Calculated properties

Crystal	Symmetry	System	Method	Electron affinity by HSE06 [eV]	Ionisation energy by HSE06 at the most stable face [eV]
La1 O12 Y7	#15	(011)-oriented surface	HSE06, as a correction to r²SCAN	1.07	6.67